First-principles data

Crystal & Space group & System & Functional & Remark & Result \\
\hline
monoclinic ZrO$_{2}$ & - & gallium-for-zirconium substitution complexed with a titanium-for-zirconium substitution, charge 0, spin 1/2, about C1 symmetry, nucleus: O with 1 Ti at 1.96 Å and 1 Zr at 2.15 Å, with the most spin & DD-PBE0 on HSE06 geometries & a lower, rearranged state exists & ¹⁷O isotropic hyperfine coupling constant -45.0 MHz; ¹⁷O dipolar hyperfine coupling T (A∥ = a$_{iso}$ + 2T) -121 MHz; ¹⁷O NQCC -13.3 MHz; site spin magnetisation (Voronoi-cell integration) 0.800 electrons \\
ordered Hf$_{0.5}$Zr$_{0.5}$O$_{2}$ & Pc & strontium-for-hafnium substitution complexed with interstitial hydrogen, polar orthorhombic phase, Hf and Zr in alternate (001) planes, charge 0, spin 1/2, about C1 symmetry, nucleus: O with 1 O at 2.08 Å, 1 Hf at 2.09 Å, 1 Zr at 2.10 Å and 1 Sr at 2.32 Å, with the most spin & HSE06 & this charge is never the stable one & ¹⁷O isotropic hyperfine coupling constant -56.6 MHz; ¹⁷O dipolar hyperfine coupling T (A∥ = a$_{iso}$ + 2T) -96.7 MHz; ¹⁷O NQCC -9.97 MHz; nuclear quadrupole coupling asymmetry η 0.37; site spin magnetisation (Voronoi-cell integration) 0.598 electrons; PAW-sphere s spin population of the atom 0.011 electrons \\
θ-Al2O3 & C2/m & Mg on Al's site next to N on O's site, charge +1, spin 1/2, on the O site with 3 Al at a mean 1.83 Å and the Al site with 6 O at a mean 1.93 Å, about C1 symmetry, nucleus: O with 1 N at 1.38 Å and 2 Al at 1.86 to 2.23 Å, 1.38 Å from the atom with the most spin & HSE06 & - & ¹⁷O isotropic hyperfine coupling constant -22.8 MHz; ¹⁷O dipolar hyperfine coupling T (A∥ = a$_{iso}$ + 2T) -36.0 MHz; ¹⁷O NQCC -11.8 MHz; nuclear quadrupole coupling asymmetry η 0.18; site spin magnetisation (Voronoi-cell integration) 0.192 electrons; PAW-sphere s spin population of the atom 0.004 electrons \\
HfO$_{2}$ & Pca2$_{1}$ & strontium-for-hafnium substitution complexed with interstitial hydrogen, charge 0, spin 1/2, about C1 symmetry, nucleus: O with 1 O at 2.06 Å, 2 Hf at 2.08 to 2.09 Å and 1 Sr at 2.32 Å, with the most spin & DD-PBE0 on HSE06 geometries & this charge is never the stable one; the electron may be partly the host's own & ¹⁷O isotropic hyperfine coupling constant -53.7 MHz; ¹⁷O dipolar hyperfine coupling T (A∥ = a$_{iso}$ + 2T) -95.0 MHz; ¹⁷O NQCC -9.64 MHz; site spin magnetisation (Voronoi-cell integration) 0.584 electrons \\